Calculations on a carbon–silicon divacancy (V_C–V_Si) in 4H-silicon carbide (4H polytype, charge -3, spin 1/2, on the hexagonal site of C and the quasi-cubic site of Si, about Cs symmetry, nucleus: Si with 4 C at 1.88 Å, 3.06 Å from the atom with the most spin, mean of 2 alike) with PBEsol on HSE06 geometries (remark: the isotropic part lacks core polarization) yield an isotropic hyperfine interaction with the ²⁹Si nucleus of -23.3 MHz and a ²⁹Si dipolar hyperfine coupling T (A∥ = a_iso + 2T) of -1.97 MHz.
With r2SCAN+rVV10, we obtain for a lone Mo adatom on the Pd-alloyed Ru(0001) surface, with Pd in 25% of top-layer sites (remark: the added element's arrangement is assumed) a nearest-neighbor Ru distance at the saddle point of the minimum-barrier hop of 2.13 angstrom, a height above the topmost atom of the clean surface at the saddle point of the lowest-barrier hop of 1.64 angstrom, a Bader charge in the transition state (TS) of the easiest hop of 0.56 e and a magnitude of the adatom's Hirshfeld spin moment at the transition state of the lowest-barrier hop of 0.61 Bohr magnetons.
Calculations on the reaction B-O + H2O → B-OH + H-O of one molecule with one B-O bond in borosilicate glass with an atomic ratio B:Si = 4:15 (modeled as Si30B8O72) (at one B–O–B linkage of 130°, 1.37 Å breaking bond selected for a low-energy final state, target B bonded to 3 O, leaving O to 2 B) with r2SCAN+rVV10 (remark: the glass is a bond-switching model) yield a zero-point shift in the energy of the molecular precursor state at the bond (free gas and empty glass as reference) of 0.12 eV, a zero-point correction to ETS, with the free gas and the empty glass as reference of -0.01 eV and a zero-point vibrational energy correction to the reaction energy (isolated molecule and bare glass as reactants) of 0.13 eV.
With vdW-DF2, we obtain for adsorbed SiH4 on bare Nb(110) (coverage 0.81 per nm², reacted: split into SiH (on Nb) and 3 × H (on Nb), 3 Si-H bonds opened) a shortest bond length between an Si atom of the adsorbate and an Nb atom of the surface of 2.50 angstrom.
Calculations on gaseous SnCl4(NCMe)⁺ (doublet, cation of: (acetonitrile)tetrachlorotin) with ωB97X-D3(BJ) yield a zero-point energy of 1.421 eV.
With r2SCAN on r2SCAN+rVV10 geometries, we obtain for a Cl atom (in Cl2H3HfN2; bonded to Hf; one of 2 alike) of the adsorbed product of the step O-HfCl3* + N2H4 → O-HfCl2(NHNH2)* + HCl (earlier: HfCl4 binds at O-H and loses Cl as HCl) on SiO2(101) (α-cristobalite, single SiOH: 4.9 nm⁻²) (coverage 0.61 × 10¹⁴ cm⁻²) (remark: the product may have lower forms) a Bader atomic charge q(Cl) in the electronic ground state of -0.64 e, a Cl Bader charge (core-hole state, incl. hole charge) of 0.10 e, an increase in the adsorbate's Bader electron population with the core hole (an overestimate of the charge transfer) of 0.14 and a range of initial-state Cl 2p3/2 core-level shifts among like atoms (max − min) of 0.18 eV.
Calculations on La3Al (Pm-3m) with PBEsol + Boltzmann transport with electron-phonon scattering (remark: the same calculation in r2SCAN missed its lab check; the lattice has imaginary phonons at 295 K in one or more functionals; the mean free path is too short for Boltzmann transport to be reliable; the phonons aren't converged) yield a phonon-limited electrical resistivity at 295 K of 98.5 μΩ·cm and an EMFP at 295 K (ρλ product / phonon-limited resistivity) of 1.11 nm.
Calculations on Pca2₁ HfO2 with 12.5% Er on cation sites, compensated by vacancies on 3.12% of O sites (fully relaxed (zero stress), one Hf28Er4O62 SQS realization, single ferroelectric domain, Voigt axes 1 ∥ long lattice vector and 3 ∥ P counted from fluorite) with GGA-PBEsol (remark: not checked against measurements) yield a d33 of -1.0 pm/V, a d31 of 3.1 pm/V, a d32 of -3.5 pm/V, a d15 of 5.4 pm/V, a d24 of 9.5 pm/V and a d33,f of a substrate-clamped film along the c axis of -1.30 pm/V.
With LAK ΔSCF on r2SCAN geometries, we obtain for an O atom (neighbours Zn at 1.94 Å (which has 4 O), In at 2.09 Å (6 O), In at 2.11 Å (5 O); 2.63 Å from the defect) at interstitial H (charge -1; as H on metal; nearest metals In at 1.8 Å, In at 2.1 Å, Zn at 2.2 Å, Zn at 2.8 Å and Ga at 3.0 Å) in amorphous In-Ga-Zn oxide (In:Ga:Zn = 4:1:1) (remark: not checked against measurements; a learned potential made the glass; the structure isn't a minimum in HSE06; usually not the lowest form at this charge; without the cell's charged background, about 0.2 eV higher per unit of positive charge) an O 1s chemical shift in binding energy, referenced to the average of all O sites in the defect-free film of -0.77 eV.
With scalar-relativistic PBE0, we obtain for the Zr–Ag pair (neutral atoms, isolated) (lowest-lying state found, classical elastic scattering, repulsive part of the interaction, vs. relative kinetic energy) (remark: not checked against measurements) a transport cross section at 100 eV of 4.79 Å², a transport cross section at 300 eV of 3.09 Å², a transport cross section at 1000 eV of 1.79 Å² and a transport cross section at 3000 eV of 0.955 Å².
Calculations on the reaction [Ga(H2O)6]³⁺ + C2H3O2⁻ ⇌ [Ga(C2H3O2)(H2O)5]²⁺ + H2O in aqueous solution (ligand, in any protonation state: acetate) with ωB97M-V/C-PCM//B3LYP-D4 with no outer waters (remark: the same calculation in ωB97M-V/SMD missed its lab check) yield a log K for binding at 25 °C of 23.8.
Calculations on an In atom (neighbours O at 2.09, 2.09, 2.16 and 2.24 Å; H at 2.23 Å; nearest metal Ga at 2.83 Å; 2.1 Å from the defect) at an O vacancy holding one H (charge 0; as H on metal; the missing O was bonded to 2 In, 1 Ga and 1 Zn; nearest metals In at 2.0 Å, In at 2.1 Å, In at 2.5 Å, Zn at 2.6 Å and Ga at 3.2 Å) in amorphous multicomponent oxide with In, Ga and Zn cations in a mole ratio of 3:1:1 with HSE06 on r2SCAN geometries (remark: not checked against measurements; a learned potential made the glass; this method's Ga and In couplings were 30 to 70% too small in two measured radicals; the isotropic part lacks core polarization; this form is never the stable one in HSE06) yield an A_iso(¹¹⁵In) of 1404 MHz, a ¹¹⁵In hyperfine coupling tensor principal component (smallest in magnitude) of 1356 MHz, a ¹¹⁵In hyperfine interaction along the principal axis of second-strongest coupling of 1358 MHz and a largest-magnitude principal value of the ¹¹⁵In hyperfine tensor of 1497 MHz.